According to r2SCAN with HSE06 band edges, Ag2ZnSnS4 [I-4] has a p-type Fermi-level pinning energy relative to the valence band maximum of 0.12 eV and an n-type pinning energy below the conduction band minimum of 0.11 eV.

At the r2SCAN with HSE06 band edges level, 4H-SiC [P6$_{3}$mc] shows a p-type Fermi-level pinning energy relative to the valence band maximum of -0.67 eV and an n-type pinning energy below the conduction band minimum of -1.26 eV.

According to r2SCAN with HSE06 band edges, Y3Cu3Sb4 [I-43d] has a p-type Fermi-level pinning energy relative to the valence band maximum of -0.65 eV and an n-type pinning energy below the conduction band minimum of -0.02 eV.

According to r2SCAN with HSE06 band edges, ordered Sr$_{0.5}$Ca$_{0.5}$F$_{2}$ [R$\bar{3}$m] (remark: only lower bounds) has a p-type Fermi-level pinning energy relative to the valence band maximum of 0.58 eV.

At the r2SCAN with HSE06 band edges level, CuBSe2 [Pna21] shows a p-type Fermi-level pinning energy relative to the valence band maximum of -0.91 eV and an n-type pinning energy below the conduction band minimum of 2.00 eV.

At the r2SCAN with HSE06 band edges level, CaZn$_{3}$O$_{4}$ [Cm] shows a p-type Fermi-level pinning energy relative to the valence band maximum of 0.88 eV and an n-type pinning energy below the conduction band minimum of -1.22 eV.

According to r2SCAN with HSE06 band edges, ordered ZnSe$_{0.75}$S$_{0.25}$ [P$\bar{4}$3m] has a p-type Fermi-level pinning energy relative to the valence band maximum of -0.43 eV and an n-type pinning energy below the conduction band minimum of -0.10 eV.

According to r2SCAN+rVV10 with HSE06 band edges, Se$_{2}$S [C2] has a p-type Fermi-level pinning energy relative to the valence band maximum of -0.58 eV.

According to r2SCAN+rVV10 with HSE06 band edges, HfS$_{2}$ [R$\bar{3}$m] has a p-type Fermi-level pinning energy relative to the valence band maximum of 0.38 eV and an n-type pinning energy below the conduction band minimum of -1.08 eV.

According to r2SCAN with HSE06 band edges, BeZnSi2As4 [I-4] has a p-type Fermi-level pinning energy relative to the valence band maximum of -0.23 eV and an n-type pinning energy below the conduction band minimum of 0.38 eV.

At the r2SCAN with HSE06 band edges level, CdGeN$_{2}$ [I$\bar{4}$2d] shows a p-type Fermi-level pinning energy relative to the valence band maximum of 1.17 eV and an n-type pinning energy below the conduction band minimum of -1.24 eV.

According to r2SCAN with HSE06 band edges, Nb$_{2}$Ir$_{2}$GaSb [I$\bar{4}$2d] has a p-type Fermi-level pinning energy relative to the valence band maximum of 0.34 eV and an n-type pinning energy below the conduction band minimum of -0.13 eV.